Simulation summary

* CH₂CH* → CH₂* + CH* on Ru/Si-terminated RuSi(110) with the CsCl structure: harmonic transition-state theory on rev-vdW-DF2 (remark: this method missed its lab check on barriers) log10 k_fwd (s⁻¹) at 200 °C -3.2, log10 k_fwd (s⁻¹) at 300 °C -0.4, log10 k_fwd (s⁻¹) at 400 °C 1.6, log₁₀(k_−1/s⁻¹), reverse step, per site with θ = 1 for each reacting adsorbate, T = 300 °C 6.7